Computed values

1. a single Ti adatom on monolayer WSe2: r2SCAN+rVV10 shortest interatomic distance to Se at the top of the lowest hopping barrier 2.69 Å, transition-state height above the clean surface's topmost atom, for the lowest-barrier hop 2.12 Å, Bader charge in the transition state (TS) of the easiest hop 0.58 e, absolute Hirshfeld spin moment of the adatom at the saddle point of the easiest hop 3.05 μB
2. amorphous InGaZnO4 surface with OH at an areal density of 6.9 nm⁻², surface O atom (bonded to Ga, Zn and In, and to Hf of the adsorbate; 1.9 Å below the adsorbate-free surface's top heavy atom) beside the adsorbed product of the step O-HfCl3* + H2O → O-HfCl2(OH)* + HCl (earlier: HfCl4 binds at O-H and loses Cl as HCl), adsorbed at an areal density of 0.86/nm²: r2SCAN ΔSCF on r2SCAN+rVV10 geometries (remark: its lab check passed, but had no case like this; one small patch, and a learned potential made the glass; the surface is metastable, as it has a lower form; the product may have lower forms) binding energy Eb of the oxygen 1s level with respect to the vacuum level of the surface without adsorbates (calibrated to one measured line) 534.87 eV, XPS chemical shift of O 1s from the substrate component 0.32 eV, initial-state component of the O 1s binding energy shift with respect to the substrate line 0.19 eV, final-state (screening) contribution to the O 1s binding energy shift from the substrate line 0.13 eV
3. Al2O3 film on a cation-terminated (001) In0.5Ga0.5As substrate, In atom (bonded to 2 O at 2.15 to 2.21 Å and 2 As at 2.58 to 2.61 Å; 3.1 Å from the defect's centre; 0.6 Å into the In0.5Ga0.5As from the interface) at an O vacancy (charge +2; at the interface) in a stack: HSE06 ΔSCF (remark: atoms' shifts narrowly missed their lab check; one small model of the interface; the alloy is an ordered stand-in) ΔEB(In 3d) relative to the same atom in the defect-free system 0.73 eV
4. Zr(C2H4)F3* → ZrF3* + C2H4* on D0₂₃ ZrAl3(110) (Al-terminated): optB88-vdW//rev-vdW-DF2 (remark: this method puts whole depositions too far uphill) ΔrE for separately adsorbed species 0.55 eV
5. α-cristobalite SiO2(101) with 4.9 single silanols per nm², band of the Si-O stretch of OH bonded to Si (mixed with the bend of OH bonded to Si; motion of the slab's own bonds; the lower in wavenumber of 2 such; 2 modes per cell) at the reacting site after the step O-Hf(C5H5)(OH)2* + H2O → O-Hf(OH)3* + CpH (earlier: HfCp(NMe2)3 binds at O-H and loses NMe2 as HNMe2, then H2O replaces the grafted group's NMe2 with OH, releasing HNMe2 (twice)), 1.6 nm² cell: DFT (PBEsol) (remark: not checked against measurements; the product may have lower forms; rough, from few k-points) infrared intensity per cell, sum of the two in-plane polarizations 360 km/mol
6. WCl5 adsorbed on the clean m-HfO2(001) surface, molecularly adsorbed at 0.95 per nm²: r2SCAN+rVV10 (remark: the surface is metastable, as it has a lower form; at best metastable, as a reacted form is lower in r2SCAN+rVV10) energy cost of deforming the surface to its adsorbed geometry 2.13 eV, deformation energy of the adsorbate 1.37 eV, interaction energy (E_int) of the distorted fragments, adsorbate and surface -7.42 eV, nonlocal dispersion contribution to the adsorption energy -0.80 eV, ΔZPE_ads 0.04 eV, ω_max of the adsorbate (harmonic) 393 cm-1
7. wurtzite beryllia [#186], defect pair of a F substitutional on O and a F substitutional on O (F_O–F_O), minimum-energy configuration at every charge state: HSE06 hybrid DFT (remark: the pair may not be bound; not checked against measurements) E_f(strained) − E_f(unstrained) for q = +2 at EF = E_VBM, hydrostatic ΔV/V0 = -1.5% 114 meV, E_f(strained) − E_f(unstrained) for q = +2 at EF = E_VBM, hydrostatic ΔV/V0 = +1.5% -120 meV, formation energy at -2% (001) biaxial strain relative to the unstrained crystal, charge state +2, Fermi level at the valence band maximum 256 meV, formation energy at +2% (001) biaxial strain relative to the unstrained crystal, charge state +2, Fermi level at the valence band maximum -84 meV, E_form(ε = -1%) − E_form(ε = 0), uniaxial σ ∥ [100], q = +2, EF = EV, lowest-energy orientation 36 meV, E_form(ε = +1%) − E_form(ε = 0), uniaxial σ ∥ [100], q = +2, EF = EV, lowest-energy orientation -12 meV
8. amorphous In-Ga-Zn-O (In:Ga:Zn = 1:3:2), O atom (bonded to 1 In, 1 Ga and 2 Zn; 2.87 Å from the defect) at interstitial H (charge +1; as a hydroxyl; nearest metals Ga at 2.4 Å, In at 2.5 Å, In at 2.5 Å, Zn at 2.7 Å and Ga at 2.9 Å): r2SCAN meta-GGA (remark: not checked against measurements; a learned potential made the glass; without the cell's charged background, about 0.2 eV higher per unit of positive charge; with the core hole its sign may differ) O 1s XPS binding energy shift (initial-state approximation) referenced to the mean of all O sites in the defect-free film 0.11 eV, O 1s binding energy shift in the initial-state approximation, relative to the same atom without the defect 0.04 eV